Calculated properties

Crystal	Symmetry	Method	Calculated widest gap in the density of states around E_F [eV]	Calculated E_LUMO − E_HOMO [eV]
orthorhombic ordered GaP₀.₅As₀.₂₅Sb₀.₂₅	P222₁	HSE	1.285	1.285